Within r2SCAN, CaMg3 in Fm-3m is found to have a magnetization M of 0.0 μB/atom. Ag13Ga5 in Pm was studied in r2SCAN+rVV10, where its magnetization M equals 0.0 μB/atom. Within r2SCAN, monoclinic Ti₅Ta₂Nb₅ in C2/m, no. 12 (remark: the magnetic order is undecided) is found to have a magnetization M of 0.0 μB/atom. Within r2SCAN+rVV10, As4Se4 in P21/c is found to have a magnetization M of 0.0 μB/atom.